Calculated properties

GaN, Cd–In complex (CdGa–InGa), charge +1, spin 1, about C1 symmetry, nucleus: Ga with 4 N at 1.93 to 1.95 Å, 5.19 Å from the atom with the most spin by r2SCAN on HSE06 geometries => quadrupole coupling eQVzz/h of ⁶⁹Ga 9.50 MHz, net spin on the atom (in its Voronoi cell) -0.002 electrons